We ran r²SCAN on Au3 Ba2 In4 Pt1 [P$\bar{4}$m2] and found that its In 5s orbital occupancy per atom is 1.4, its occupied In 5s band center relative to the Fermi level is -5.47 eV, its In 5p orbital occupancy per atom is 2.3 and its occupied In 5p band center relative to the Fermi level is -2.78 eV.